## nitrided SiO2 on Si(001), added P atom (bonded to 3 O at 1.63 to 1.64 Å; 5.9 Å into the amorphous SiO2 from the interface) at a Si dangling bond (backed by three O) with P in place of the Si (charge 0; 5.9 Å into the amorphous SiO2 from the interface) in a stack
PBEsol ΔSCF on HSE06 geometries results
remark: atoms' shifts narrowly missed their lab check; one small model of the interface; a final state kept from drawing electrons into an empty level
core-level P 2p3/2 binding energy (from the valence band maximum of Si, calibrated to one measured line): 133.10 eV

## amorphous SiO2 with 4.1 OH per nm², P atom (in ClOP; bonded to O and Cl, and to 2 O of the surface) of the adsorbed product of the step O-H* + O-POCl2* → (O)2POCl* + HCl (earlier: POCl3 binds at O-H and loses Cl as HCl), coverage 0.69 per nm²
HSE06 ΔSCF on r2SCAN+rVV10 geometries results
remark: its lab check passed, but had no case like this; one small patch, and a learned potential made the glass; the surface is metastable, as it has a lower form; the product may have lower forms
core-level P 2p3/2 binding energy (from the vacuum level of the adsorbate-free surface, calibrated to one measured line): 140.87 eV